{"formula": "O_i near the SiO2/4H-SiC(1-100) interface", "case": "0.1 Å from interface 2 in a-SiO2, bonded to 3 Si for q = +2 and to 2 Si for q = -2", "xc": "r²SCAN", "remark": "one site in one model; one charge is only metastable; its rebonding leaves an atom further out short of a bond; the same calculation in HSE06 missed its lab check", "position of the 0/-1 charge transition level relative to the valence-band maximum of 4H-SiC [eV]": 2.74}